Simulation summary

Crystal, Symmetry, Case, Functional, Remark, Result
Zr2Ti2Mn3Rh, "P4mm, no. 99", superlattice period 2 + 2, r²SCAN, doubtful, R at 589 nm 51.62 %; refractive index n (λ = 193 nm) 1.145; extinction coefficient κ (λ = 193 nm) 2.218
Ta4CoNi, "Cmme, no. 67", superlattice period 1 + 1, GGA-PBEsol, -, R at 589 nm 60.69 %; refractive index n (λ = 193 nm) 1.597
YLuBiO2, "Cmme, no. 67", superlattice period 2 + 2, GGA-PBEsol, doubtful, R at 589 nm 11.65 %; refractive index n (λ = 589 nm) 2.006; extinction coefficient κ (λ = 589 nm) 0.212
YSe2, Immm, -, GGA-PBEsol, doubtful, R at 589 nm 23.53 %; refractive index n (λ = 589 nm) 2.733; extinction coefficient κ (λ = 589 nm) 0.602
Sr2MnZnO2SeS, P3m1, 1 + 1 superlattice, HSE, -, R at 589 nm 13.38 %; refractive index n (λ = 589 nm) 2.154; extinction coefficient κ (λ = 589 nm) 0.000; refractive index n (λ = 193 nm) 2.431; extinction coefficient κ (λ = 193 nm) 0.902
YbPd2Pt, P4/mmm, -, r²SCAN, -, R at 589 nm 55.53 %; refractive index n (λ = 589 nm) 2.917; extinction coefficient κ (λ = 589 nm) 3.301; refractive index n (λ = 193 nm) 1.511; extinction coefficient κ (λ = 193 nm) 1.986
MnNiS2, P-4m2, -, LDA, -, R at 589 nm 42.05 %; refractive index n (λ = 589 nm) 2.734; extinction coefficient κ (λ = 589 nm) 2.220; refractive index n (λ = 193 nm) 1.710; extinction coefficient κ (λ = 193 nm) 1.785
Sr2CdSi, "Amm2, no. 38", -, r2SCAN-L, -, R at 589 nm 38.91 %; refractive index n (λ = 589 nm) 2.511; extinction coefficient κ (λ = 589 nm) 2.028; refractive index n (λ = 193 nm) 0.951; extinction coefficient κ (λ = 193 nm) 1.455
BaSiGe, "P2/c, no. 13", superlattice period 2 + 2, r²SCAN, -, R at 589 nm 44.73 %; refractive index n (λ = 589 nm) 3.844; extinction coefficient κ (λ = 589 nm) 2.087; refractive index n (λ = 193 nm) 0.869; extinction coefficient κ (λ = 193 nm) 2.220
LaIr2AsSi, "I4mm, no. 107", -, GGA-PBEsol, -, R at 589 nm 45.12 %; refractive index n (λ = 589 nm) 3.159; extinction coefficient κ (λ = 589 nm) 2.394; refractive index n (λ = 193 nm) 2.198; extinction coefficient κ (λ = 193 nm) 2.220
K2ScInO4, "P-6m2, no. 187", superlattice period 2 + 2, HSE06+BSE, -, R at 589 nm 10.72 %; refractive index n (λ = 589 nm) 1.974
ordered Ta0.5Nb0.5Zn2Tl, "P4/mmm, no. 123", superlattice period 1 + 1, GGA-PBEsol, "doubtful: the k-mesh, or the interpolation on it, may be too coarse", R at 589 nm 52.38 %; refractive index n (λ = 589 nm) 4.204; extinction coefficient κ (λ = 589 nm) 2.869